Calculated properties

amorphous Ga-Zn oxide (Ga:Zn = 5:1), Ga atom (bonded to 5 O; 3.54 Å from the defect) at an O vacancy (charge +2; the missing O was bonded to 3 Ga; nearest metals Ga at 1.9 Å, Ga at 2.2 Å, Ga at 2.3 Å, Ga at 3.0 Å and Ga at 3.5 Å) | r2SCAN meta-GGA (remark: not checked against measurements; a learned potential made the glass; without the cell's charged background, about 0.2 eV higher per unit of positive charge; with the core hole its sign may differ) | Ga 1s binding energy shift in the initial-state approximation, relative to the Ga mean in the pristine film: 0.03 eV | initial-state ΔBE(Ga 1s) vs. the same atom without the defect: 0.09 eV
monoclinic HfO2(-111) with a hydroxylated surface of 2.3 μ1-OH and 2.3 bridging OH per nm², onto which 0.8 HCl per nm² were added, recoil ejection of Cl from the surface, primary knock-on atom Cl in the topmost position, 1 Cl–Hf bond to the slab, directed along the normal toward vacuum, 1.31 nm² cell, 0 K | r²SCAN+rVV10 on r²SCAN geometries (remark: not checked against measurements) | neutral Cl removal energy at frozen geometry: 5.60 eV